Calculations on a film with its surfaces parallel to the (110) planes of tin oxide SnO2 (film thickness ~7 Å) with PBE yield an electron affinity of 5.29 eV. With SCAN, we obtain for ZnCd2S2Se(010) surface [Imm2] (12.2 Å thick film) an ionization energy of 5.98 eV. With LDA, we obtain for B20 NiSi(001) surface (8.9 Å thick film) (remark: doubtful: it includes the strain energy of another functional's geometry) a surface energy of 1.36 J/m2. With r2SCAN, we obtain for a (001) slab of palladium sulfide Pd4S [P-421c] (8.3 Å thick film) a mean distance to the nearest neighbour of 2.292 Å, a distance between the film's outermost nuclei of 7.109 Å and a shortest distance between two atoms of 2.259 Å. Calculations on a neutral missing calcium atom in 6R-CaGe2 [R-3m] (Ca-rich limit, 24-atom supercell) with r2SCAN (remark: doubtful) yield a defect formation energy of 2.72 eV. Calculations on a free-standing 2D crystal of hafnium sulfide HfS3 [P21/m] (1 ML) with PBE+D3(BJ) yield a mean electron mass of 0.42 m_e. With LDA, we obtain for a free-standing 2D crystal of GeBi2I2 [R-3m] (1 ML) an energy of formation of -0.29 eV/atom. With PBE, we obtain for a (010) slab of hafnium tungsten titanium carbide Hf2WTiC4 [C2/m] (4.8 Å thick film) a surface energy of 3.30 J/m2. With r2SCAN, we obtain for Sn substituting for As in SrPd2As2 [I4/mmm] (1 in 10) a lattice constant a of 4.434 Å, a lattice constant c of 10.34 Å, a mean distance from the doped site to its 5 nearest neighbours of 2.699 Å and a change in volume per atom of 2.017 %. With HSE06, we obtain for a free-standing 2D crystal of Sn2SSe3 [Pm] (layer count 3) a theoretical band gap of 1.30 eV. With r2SCAN, we obtain for beta-Sn3N4 [P63/m] (remark: doubtful) a hole mass (harmonic mean over directions) of 2.354 m_e. With PBE, we obtain for a neutral missing palladium atom in orthorhombic PdSi (32-atom simulation cell) a mean outward shift of the defect site's first shell of neighbours of -0.090 Å and a largest shift of a host atom of 0.197 Å. Calculations on Mg6SiSnGe(100) surface [Imm2] (9.2 Å thick film) with PBE yield an electron affinity of 3.38 eV. With PBE, we obtain for W3Ge2Si4 [C2/m] a theoretical band gap of 0.00 eV. Calculations on Sr2PH(11-20) surface [P3m1] (6.6 Å thick film) with HSE06 yield a theoretical band gap of 1.59 eV. Calculations on a (001) slab of iron boride Fe4B3 [C2/c] (3.7 Å thick film) with r2SCAN yield a net moment of 1.28 μB/atom. In the lab, GaSe (phase not stated) shows an electron affinity of 3.35 eV. Calculations on a free-standing 2D crystal of γ-GaSe (layer count 4) with revPBE+D3(BJ) (remark: doubtful) yield an electron affinity of 3.94 eV. With PBE, we obtain for hcp Al [P63/mmc] a density of states within about 0.2 eV of the Fermi level of 0.410 states/eV per atom and a mean Fermi velocity of 14.99 10⁵ m/s. With PBE+D3(BJ), we obtain for P substituting for O (6-fold site) in hexagonal La2O3 [P-3m1] (under +1.5% of biaxial strain in the (0001) plane, 1 in 18) (remark: doubtful: it includes the strain energy of another functional's geometry) a substitution energy of 5.64 eV. Calculations on a sheet of C with HSE06 (remark: doubtful) yield a work function of 4.30 eV. Calculations on Cd2MgSeTe2(010) surface [Cm] (6.7 Å thick film) with PBE yield an electron affinity of 3.71 eV. With PBEsol, we obtain for diamond cubic Sn(111) surface (H-terminated 7.5 Å slab) a surface energy relative to the bulk and H2 molecules of 0.389 J/m². With PBEsol, we obtain for a neutral copper interstitial defect in 4H-Ge (32-atom simulation cell) a largest shift of a host atom of 0.038 Å. Calculations on the titanium molybdenum germanide TiMo3Ge8 [Pm] with PBE+rVV10L (remark: doubtful: it includes the strain energy of another functional's geometry) yield an energy of formation of -0.23 eV/atom.